First-principles data

crystal & space group & system & measured & theory & result \\
\hline
Sr2GeO4 & Ama2 & - & - & r2SCAN & lattice constant a 7.916 Å; lattice constant b 9.329 Å; lattice constant c 5.881 Å; density 4.770 g/cm³; mean distance to the nearest neighbour 1.940 Å; shortest distance from O to its first shell of neighbours 1.757 Å \\
Ga3Al3TeSe2S3 & No. 157 & - & - & r2SCAN+D3(BJ) & lattice constant a 6.449 Å; lattice constant c 8.082 Å; density 3.833 g/cm³; mean distance to the nearest neighbour 2.405 Å; shortest distance from Al to its first shell of neighbours 2.347 Å; longest distance from Al to its first shell of neighbours 2.470 Å \\
aluminum selenide & No. 156 & - & Al2Se3 (α): density 3.91 g/cm³ & r2SCAN+D3(BJ) & lattice constant a 3.743 Å; lattice constant c 9.394 Å; density 4.239 g/cm³; mean distance to the nearest neighbour 2.407 Å \\
Al4NP2As & No. 25 & -0.5% uniaxial strain along [001] & - & r2SCAN & lattice constant a 3.735 Å; lattice constant b 3.738 Å; lattice constant c 10.24 Å; density 3.006 g/cm³; mean distance to the nearest neighbour 2.231 Å; shortest distance from As to its first shell of neighbours 2.388 Å \\
ordered Ga0.25Al0.75N & No. 156 & +1.5% uniaxial strain along [0001] & - & r2SCAN & lattice constant a 3.117 Å; lattice constant c 10.22 Å; density 3.990 g/cm³; mean distance to the nearest neighbour 1.904 Å; shortest distance from Al to its first shell of neighbours 1.897 Å; longest distance from Al to its first shell of neighbours 1.911 Å \\
defect chalcopyrite cadmium indium telluride & - & - & a = 6.205, c = 12.41 Å (defect chalcopyrite, 298 K), density 5.9 g/cm³ (defect chalcopyrite) & r2SCAN & lattice constant a 6.362 Å; lattice constant c 12.58 Å; density 5.562 g/cm³; mean distance to the nearest neighbour 2.821 Å; shortest distance from In to its first shell of neighbours 2.815 Å; longest distance from In to its first shell of neighbours 2.822 Å \\
VClBr3 & No. 31 & at 2 GPa & - & r2SCAN+D3(BJ) & lattice constant a 7.434 Å; lattice constant b 6.227 Å; lattice constant c 6.051 Å; density 3.867 g/cm³; mean distance to the nearest neighbour 2.215 Å; shortest distance from V to its first shell of neighbours 2.133 Å \\
MgCdS2 & R3m & - & - & r2SCAN & lattice constant a 4.082 Å; lattice constant c 19.97 Å; density 3.473 g/cm³; mean distance to the nearest neighbour 2.474 Å \\